Mo₂VS₅Se (P3m1, #156) by vdW-DF2 → average volume per atom 20.3 Å³/atom
GaRb₄Br₅ (I4, #79) by r²SCAN0 → average volume per atom 39.5 Å³/atom
Ga₅ZnZr₂ (Cmmm, #65) by PBEsol → average volume per atom 16.8 Å³/atom
BaTaO3 (Pm-3m) by PBEsol → intrinsic resistivity at 300 K 9.0 uOhm cm
MgCd2Hg2Se5 (I-4m2), -2.4% uniaxial strain along [110] by MACE-MPA-0 (machine-learned potential) → lowest optical-branch frequency at the BZ center (negative for an imaginary mode) 15.61 cm⁻¹
GaCl (Cmcm, #63) by HSE06+D3(BJ) (remark: doubtful: it relaxed to a cell whose proportions differ from the given one's by over 8%) → average volume per atom 24.9 Å³/atom
NiPt₄Co (P4/mmm, #123), +2.25% axial strain along [100] at fixed cross-section by r2SCAN → magnetic moment per atom 0.74 Bohr magnetons per atom
ZnCd₃STe₃ (Amm2, #38) by PBEsol → average volume per atom 30.0 Å³/atom
Cu2CdSiSe2Te2 (C2) by HSE06 → theoretical E_gap 1.36 eV
SnSiO4 (I-4), at 5 GPa by DSH → theoretical min. direct gap 7.344 eV
LuBa₂SbO₆ (Fm-3m, #225) by PBEsol → theoretical min. direct gap 3.598 eV
Hg₃Cd₂Te₅ (R3m, #160) by r2SCAN → formation energy per atom -0.34 eV/atom
Mg3PtZn2 (P4/mmm) by r2SCAN → formation energy per atom -0.37 eV/atom
Sr₄BaTe₅ (C2/m, #12) by PBEsol → harmonic mean of the directional hole effective masses 0.336 m₀, highest Γ-point phonon frequency of the simulation cell 134.9 cm⁻¹
Li₂SiF₆ (P-31m, #162) by r²SCAN+rVV10 (remark: doubtful) → harmonic mean of the directional hole effective masses 6.415 m₀
CsYSnCl6 (P312), -0.75% biaxial strain in the (0001) plane by PBEsol → average volume per atom 36.6 Å³/atom
GaLiS₂ (P-4m2, #115) by PBE0 → theoretical min. direct gap 4.135 eV; vs observed: GaLiS2 (Pna21): band gap 4.15 eV
ScSi2TaO8 (I-4m2) by GW (G₀W₀@r²SCAN) → theoretical min. direct gap 6.037 eV
Ni₅AsTe₂ (I4/mmm, #139) by rVV10 → average DOS within approximately ±0.2 eV of the Fermi level 0.810 states/eV per atom, G_VRH 19.01 GPa, aggregate Young's modulus Y (VRH) 49.94 GPa, elastic constant C11 100.7 GPa, elastic constant C12 -10.72 GPa, elastic constant C13 40.23 GPa
NiAs-type CuSn (P6₃/mmc, #194), under biaxial strain of +1.2% in the (10-10) plane by HSE06 (remark: doubtful: the k-mesh, or the interpolation on it, may be too coarse) → average DOS within approximately ±0.2 eV of the Fermi level 0.277 states/eV per atom, average band velocity magnitude at E_F 13.04 10⁵ m/s
YPSe₄ (P-1, #2) by LDA (remark: doubtful) → harmonic mean of the directional hole effective masses 1.148 m₀
Zn₂Be₃Se₂Te₃ (R3m, #160) by HSE06 → theoretical min. direct gap 1.991 eV, harmonic mean of the directional hole effective masses 0.350 m₀
Hg₃MgS₂Se₂ (Fmm2, #42) by PET-OMat-S (machine-learned potential) → B_0 46 GPa
CsScCdF6 (P312) by r²SCAN+SOC → average volume per atom 20.4 Å³/atom
PbTi₈Ge₃ (Imm2, #44), at 7.5 gigapascals by PET-MAD-S 1.6 (machine-learned potential) → average volume per atom 15.7 Å³/atom
SnGaAlMgAs₄ (I-4, #82), at 2 gigapascals by N12 (remark: without LO-TO splitting) → top zone-centre optical mode 349 cm⁻¹
CoSnPb (Ima2) by HISS → theoretical E_gap 0.00 eV
Zr₂ScMg (Pmm2, #25) by SevenNet-l3i5 (machine-learned potential) → formation energy per atom 0.03 eV/atom
W3Ta (Pmm2) by r2SCAN (remark: doubtful) → average DOS within approximately ±0.2 eV of the Fermi level 0.671 states/eV per atom
MoMgSrBaO₆ (F-43m, #216) by LDA+U → mean clamped-ion dielectric constant 4.754, directionally averaged long-wavelength refractive index 2.180, double refraction (n_e − n_o) 0.000
Mo2RuIr5Al4 (I4/mmm), +0.8% uniaxial strain along [100] by r2SCAN → theoretical E_gap 0.00 eV
Al₂PbS₄ (I422, #97) by PBEsol+SOC → Debye temperature Θ_D from the average sound velocity 283.0 K